Hf2Nb3Te4 in #8 | optPBE-vdW | average DOS within approximately ±0.2 eV of the Fermi level 0.447 states/eV per atom
MgSc2N in #194, biaxially strained by +1.5% in the (0001) plane | MS1 | average DOS within approximately ±0.2 eV of the Fermi level 0.904 states/eV per atom
Co3GeO4 in #121 | PBEsol | average DOS within approximately ±0.2 eV of the Fermi level 0.439 states/eV per atom | spin polarization near EF -88.76 % | max. atomic spin moment ms 2.171 Bohr magnetons
InAl2 in P-3m1, -3% biaxial strain in the (0001) plane, other dimensions held | vdW-DF-cx | average DOS within approximately ±0.2 eV of the Fermi level 0.405 states/eV per atom | mean Fermi speed 12.85 10⁵ m/s
Ag4In3Sb in Cmmm | SCAN+rVV10 (remark: doubtful) | average DOS within approximately ±0.2 eV of the Fermi level 0.394 states/eV per atom
Nb3Pb2 in #127 | LDA | average DOS within approximately ±0.2 eV of the Fermi level 0.776 states/eV per atom
Zr2FeSi2 in #12 | AM05 | average DOS within approximately ±0.2 eV of the Fermi level 0.566 states/eV per atom
KU2Se6 in Immm | LDA | average DOS within approximately ±0.2 eV of the Fermi level 1.661 states/eV per atom | spin polarization near EF 91.83 % | max. atomic spin moment ms 1.783 Bohr magnetons